First-principles data

[PBEsol] CrRh₂Sn (space group No. 139), +2% uniaxial strain along [110]: volume = 14.9 Å³ per atom
[PBEsol+U+D3(BJ)-ATM] Cu₂LuO₂ScSe₂ (space group No. 99): lowest optical phonon at the zone centre (negative if imaginary) = 58.27 cm⁻¹, mean electronic relative permittivity = 8.417, long-wavelength refractive index (mean over directions) = 2.901